First-principles data

Crystal  Case  Theory  Remark  Greatest depth of the Kr (below the host's highest atom, negative above it) [Å]
F/Si(100) at a coverage of 13.5 atoms/nm² (starting from the clean p(2×2) buckled-dimer surface)  one impact of a neutral 25 eV Kr atom, 0° incidence (along the normal), aimed 0.1 Å from the top Si atom, passing an F 0.8 Å above the top at 1.30 Å and another F 0.6 Å above the top at 1.50 Å, slab temperature 0 K  r2SCAN molecular dynamics  the slab is thin for this impact; one trajectory, not a mean  -1.08